DFT results

SrBi3 (space group Immm) / r²SCAN+rVV10 / states at the Fermi level 0.49 per eV per atom
HfCrGe (space group I4/mmm) / r²SCAN / states at the Fermi level 0.39 per eV per atom
Ti10Ge7 (space group P-31m) / r²SCAN / states at the Fermi level 0.52 per eV per atom
La2In (space group Pnma) / r²SCAN / states at the Fermi level 0.98 per eV per atom
TaNbWRu (space group F-43m) / r²SCAN / states at the Fermi level 0.31 per eV per atom
MgIrSn3 (space group C2/m) / r²SCAN / states at the Fermi level 0.32 per eV per atom
YMg5Ag2 (space group Immm) / r²SCAN / states at the Fermi level 0.46 per eV per atom
Ag14ZnSi (space group Amm2) / r²SCAN / states at the Fermi level 0.30 per eV per atom